Computed values

Al5HO8 in P63mc, No. 186, neutral O-site vacancy (site 2 of 4), 28-atom supercell, elemental reference states
functional: DFT-PBEsol
remark: doubtful: it includes the strain energy of another functional's geometry
defect formation energy: 6.63 eV

MoN in P63/mmc, under -1% of biaxial strain in the (0001) plane
functional: DFT-PBE
electronic density of states near the Fermi level (within about 0.4 eV): 0.438 states/eV per atom

HfPtS4 in P2/m, No. 10
functional: PBE+D3(BJ)
remark: without LO-TO splitting
ω_max(Γ): 347 cm^-1

B20 manganese monosilicide(001) surface in P213, No. 198, 11.2 Å thick
functional: DFT (LDA)
net magnetization: 0.63 μ_B/atom